Computed values

Crystal & Symmetry & Functional & Remark & Formation energy [eV/atom] \\
\hline
K2Sn2CTe & P3m1, #156 & DFT (LDA) & doubtful: it includes the strain energy of another functional's geometry & 0.21 \\